Calculated properties

Task: estimate the LDA result for AuAlS$_2$ (gold aluminum sulfide) in No. 122.
Answer: enthalpy of formation -0.69 eV atom⁻¹

Task: estimate the r²SCAN result for CuAlO$_2$ (copper aluminum oxide) in No. 33.
Answer: enthalpy of formation -2.14 eV atom⁻¹

Task: estimate the GGA-PBEsol result for intermetallic HfCo$_2$Sn in No. 131.
Answer: enthalpy of formation -0.28 eV atom⁻¹

Q: What does GGA-PBEsol give for Sn2Hg3Se2Te3 in C2/m?
A: The enthalpy of formation is -0.19 eV atom⁻¹.

Task: estimate the PET-MAD-S 1.6+D3(BJ) (machine-learned potential) result for Sn6GeSi5 in P3m1.
Answer: enthalpy of formation 0.15 eV atom⁻¹

Q: What does BEEF-vdW give for K$_2$PdBr$_6$ (potassium palladium bromide) in No. 148?
A: The enthalpy of formation is -1.15 eV atom⁻¹.

Q: What does BEEF-vdW give for ZrScP$_4$ (zirconium scandium phosphide) in No. 191?
A: The enthalpy of formation is -0.38 eV atom⁻¹.

Q: What does GGA-PBEsol give for AgCu2Sn4 in R-3m?
A: The enthalpy of formation is -0.03 eV atom⁻¹.